| crystal | space group | case | functional | remark | ΔEf [eV] |
|---|---|---|---|---|---|
| Al2SbAs | P-4m2, no. 115 | V_As (q = 0) center, 32-atom cell, from the pure elements | PBE | - | 3.92 |
| Ge3Si5 | P3m1, no. 156 | V_Ge (q = 0) center (site 2 of 3), 32-atom cell, Si-rich | PBEsol | - | 3.25 |
| monoclinic digallium triselenide | - | V_Se (q = 0) center (site 1 of 3), 30-atom cell, Se-rich | PET-OMat-S (machine-learned potential) | - | 2.33 |
| CdO | Fm-3m | neutral Cd vacancy, 32-atom cell, O-rich | LDA | - | 1.62 |
| SnSi3CGe3 | P3m1, no. 156 | C_Si (q = 0) center (site 1 of 3), 32-atom cell, from the pure elements | PBE | doubtful: it includes the strain energy of another functional's geometry | 1.62 |
| Ti3NbC2 (titanium niobium carbide) | Imm2, no. 44 | V_Nb (q = 0) center, 24-atom cell, from the pure elements | revPBE | doubtful: it includes the strain energy of another functional's geometry | 4.24 |
| potassium niobium oxide | Pm, no. 6 | V_Nb (q = 0) center, 30-atom cell, from the pure elements | RPBE | doubtful: it includes the strain energy of another functional's geometry | 12.29 |
| NbSi2 | P3212 | neutral Nb vacancy, 27-atom cell, Nb-rich | SevenNet-0 (machine-learned potential) | - | 2.81 |
| Sr2SnS4 (strontium tin sulfide) | Ama2, no. 40 | S_Sn (q = 0) center, 28-atom cell, from the pure elements | PBE | - | 3.08 |
| Sr2RuNbO6 (strontium ruthenium niobium oxide) | I4/m, no. 87 | Nb_Sr (q = 0) center, 30-atom cell, from the pure elements | MS2 | doubtful: it includes the strain energy of another functional's geometry | 3.28 |
| TaNbCN | R3m, no. 160 | V_N (q = 0) center, 28-atom cell, from the pure elements | PBEsol | - | 1.57 |
| WMoTe4 (tungsten molybdenum telluride) | P-6m2, no. 187 | V_Mo (q = 0) center, 24-atom cell, from the pure elements | PET-MAD-S 1.6 (machine-learned potential) | doubtful: it includes the strain energy of another functional's geometry | 2.70 |
| HfZr4C2N3 | Cm, no. 8 | H_i (q = 0) center, 30-atom cell, from the pure elements | AM05 | doubtful: it includes the strain energy of another functional's geometry | 1.03 |
| tungsten monophosphide | P-6m2, no. 187 | V_W (q = 0) center, 36-atom cell, P-rich | PBEsol | - | 0.13 |
| CuAu-ordered Ga2AsSb | P-4m2 | neutral As vacancy, under +2.4% of biaxial strain in the (001) plane, 32-atom cell, from the pure elements | PBEsol | - | 3.03 |
| GaAl5As4Sb2 | P1, no. 1 | As_Al (q = 0) center (site 3 of 5), 24-atom cell, from the pure elements | PBE | doubtful: it includes the strain energy of another functional's geometry | 2.08 |